{"compound": "CaLa3GaSi3 (calcium lanthanum gallium silicide)", "space_group": "Pmm2, orthorhombic", "method": "r2SCAN", "gallium 4p occupation number per atom": 2.6, "occupied Ga 4p band centre relative to E_F [eV]": -1.92, "silicon 3p occupation number per atom": 2.9, "occupied Si 3p band centre relative to E_F [eV]": -2.60}
{"compound": "Ca2CrN3 (calcium chromium nitride)", "space_group": "C2/c, monoclinic", "method": "r2SCAN", "chromium 3d occupation number per atom": 4.3, "barycentre of the filled part of the Cr 3d band referenced to the valence band edge E_v [eV]": -4.67, "nitrogen 2p occupation number per atom": 4.4, "barycentre of the filled part of the N 2p band referenced to the valence band edge E_v [eV]": -4.05}
{"compound": "Pd8AuGe2", "space_group": "Immm", "method": "r2SCAN", "germanium 4p occupation number per atom": 2.6, "occupied Ge 4p band centre relative to E_F [eV]": -4.31}
{"compound": "Ni12ZnSb3 (nickel zinc antimonide)", "space_group": "P4/mmm, tetragonal", "method": "r2SCAN", "nickel 3d occupation number per atom": 8.9, "occupied Ni 3d band centre relative to E_F [eV]": -2.04, "zinc 3d occupation number per atom": 10, "occupied Zn 3d band centre relative to E_F [eV]": -7.35, "antimony 5s occupation number per atom": 1.6, "occupied Sb 5s band centre relative to E_F [eV]": -11.10}